Computed values

PBE+D3(BJ) predicts that MoWSSe3 (space group P3m1) has a volume of 19.2 Å³/atom.
DFT-PBEsol predicts that In4PAs2Sb (space group Cm, No. 8) has a shortest distance from Sb to its first shell of neighbours of 2.752 Å and a longest distance from Sb to its first shell of neighbours of 2.795 Å.